DFT results

According to SevenNet-l3i5 (machine-learned potential), cubic MnZn<sub>12</sub> (space group Im-3) has an atomic volume of 15.3 A^3/atom. At the HSE06+D3(BJ) level, triclinic C<sub>22</sub>H<sub>24</sub>O<sub>4</sub> (space group P-1) (remark: doubtful: the cell isn't fully relaxed) shows a calculated E<sub>g</sub> (direct) of 3.567 eV and a directional harmonic mean hole mass ⟨1/m<sub>h</sub>*⟩⁻¹ of 8.640 mₑ.